Pb2SnS2Se (P3m1, #156) was studied in PET-OMat-S (machine-learned potential), where its lowest optical phonon frequency at Γ (imaginary shown as negative) equals 24.69 1/cm. Within PBEsol+DMFT, LaPtNi (Imma) is found to have a maximum dynamically screened moment of a d shell in the paramagnetic state of 0.075 μB, a maximum short-time (τ = 0) d-shell moment of 1.031 μB and a quasiparticle mass renormalisation of 1.261.